Calculated properties

BaSbSeS₂ [P2₁/c] was studied in vdW-DF-cx, where its enthalpy of formation equals -1.07 eV per atom.

Within r2SCANh, perovskite bismuth indate [Pna2₁] is found to have an enthalpy of formation of -1.51 eV per atom.

Cu₅TeS₄ [R3̄m] was studied in r2SCAN+rVV10, where its enthalpy of formation equals -0.23 eV per atom.

Within HSE06+D3, NdPd₃H₄ [Imm2] is found to have an enthalpy of formation of -0.56 eV per atom.

Within DFT-r2SCAN, Y₂IrO₅ [P4̄m2] is found to have an enthalpy of formation of -2.71 eV per atom.

CuFeRh₄O₈ [F4̄3m] was studied in r2SCAN+U, where its enthalpy of formation equals -1.05 eV per atom.

LiFeAsO4 [Fdd2] was studied in r2SCAN+U, where its enthalpy of formation equals -1.72 eV per atom.

Ga₅C₄ [P1̄] was studied in DFT-r2SCAN, where its enthalpy of formation equals 0.09 eV per atom.

Within DFT-r2SCAN, YMgIr2CuZn [Cm] is found to have an enthalpy of formation of -0.54 eV per atom.

trimanganese silicide [P6₃/mmc] was studied in DFT-r2SCAN, where its enthalpy of formation equals -0.21 eV per atom. As measured, Mn3Si (Fm-3m) has a formation enthalpy of -114 kJ/mol, or -0.295 eV/atom (298 K).

Y₃IrO₆ [R3̄] was studied in DFT-r2SCAN, where its enthalpy of formation equals -3.05 eV per atom.

Within DFT-r2SCAN, strontium indate [Cmcm] is found to have an enthalpy of formation of -2.20 eV per atom.

Within r2SCAN+rVV10, VWN₃ [Pca2₁] is found to have an enthalpy of formation of -0.77 eV per atom.

BaLaNbO₅ [Pna2₁] was studied in DFT-r2SCAN, where its enthalpy of formation equals -3.33 eV per atom.

Within DFT-r2SCAN, Cr3NiB6 [Amm2] is found to have an enthalpy of formation of -0.33 eV per atom.

Within DFT-r2SCAN, Mg₄Hf₄V₃N₁₁ [C2/m] is found to have an enthalpy of formation of -1.52 eV per atom.